[harmonic transition-state theory on rev-vdW-DF2] surface reaction CH2CHCH2(ads) + O(ads) → CH2CHCH(ads) + OH(ads) on Ru(0001) (remark: this method missed its lab check on barriers): log10 of the forward rate constant in site⁻¹ s⁻¹ at 200 °C and unit coverages = -1.2, log10 of the forward rate constant in site⁻¹ s⁻¹ at 300 °C and unit coverages = 1.3, log10 of the forward rate constant in site⁻¹ s⁻¹ at 400 °C and unit coverages = 3.1, log₁₀(k_−1/s⁻¹), reverse step, per site with θ = 1 for each reacting adsorbate, T = 300 °C = 4.6
[harmonic transition-state theory on rev-vdW-DF2] the reaction RhCl(CO)2* → RhCl(CO)* + CO* on Rh(111) precovered with 6.0 O per nm², 1.01 nm² cell (remark: this method missed its lab check on clean surfaces' barriers; the barrier may be too high, as the path starts above the reactants' lowest state; may be too fast, as any rise to the separated fragments isn't counted): 200 °C forward rate constant, log10(k/s⁻¹) = 9.8, 300 °C forward rate constant, log10(k/s⁻¹) = 10.3, 400 °C forward rate constant, log10(k/s⁻¹) = 10.6, log10 of the reactive sticking probability at 300 °C, assuming no blocking by the layer = 0.0
[harmonic transition-state theory on optB88-vdW//rev-vdW-DF2] surface reaction CH2CHCH2(ads) + O(ads) → CH2CCH2(ads) + OH(ads) on Ir(111) (remark: the same calculation in rev-vdW-DF2 missed its lab check on barriers): log10 of the forward rate constant in site⁻¹ s⁻¹ at 200 °C and unit coverages = -1.8, log10 of the forward rate constant in site⁻¹ s⁻¹ at 300 °C and unit coverages = 0.8, log10 of the forward rate constant in site⁻¹ s⁻¹ at 400 °C and unit coverages = 2.5, log₁₀(k_−1/s⁻¹), reverse step, per site with θ = 1 for each reacting adsorbate, T = 300 °C = 3.1
[harmonic transition-state theory on rev-vdW-DF2] dissociation of adsorbed MoF2 into adsorbed MoF and F on Mo(111) (remark: this method missed its lab check on barriers): 200 °C forward rate constant, log10(k/s⁻¹) = 9.8, 300 °C forward rate constant, log10(k/s⁻¹) = 10.4, 400 °C forward rate constant, log10(k/s⁻¹) = 10.8, log₁₀(k_−1/s⁻¹), reverse step, per site with θ = 1 for each reacting adsorbate, T = 300 °C = 10.9
[harmonic transition-state theory on optB88-vdW//rev-vdW-DF2] fragmentation of adsorbed Ti(CH3)I3 into TiI3 and CH3 adspecies on Al-terminated Al3Ti(110) (remark: the same calculation in rev-vdW-DF2 missed its lab check on barriers): 200 °C forward rate constant, log10(k/s⁻¹) = 9.8, 300 °C forward rate constant, log10(k/s⁻¹) = 10.5, 400 °C forward rate constant, log10(k/s⁻¹) = 11.0, log₁₀(k_−1/s⁻¹), reverse step, per site with θ = 1 for each reacting adsorbate, T = 300 °C = 9.2